Computed values

HfWO<sub>4</sub> (space group Pmn2<sub>1</sub>), (0 1 0) slab, slab thickness = 9.8 Å; DFT-PBE; γ<sub>surf</sub>: 1.04 J/m²
TiNiGa (space group P-62m), (10-10) surface, 5.8 Å film; DFT-PBEsol; γ<sub>surf</sub>: 2.46 J/m²
InBP<sub>2</sub> (space group R3m), (11-20) slab, slab thickness = 3.6 Å; DFT-PBE; γ<sub>surf</sub>: 0.09 J/m²
HfCoNiSi2 (space group P4/nmm), (100) surface, 7.4 Å film; DFT-PBEsol; γ<sub>surf</sub>: 2.69 J/m²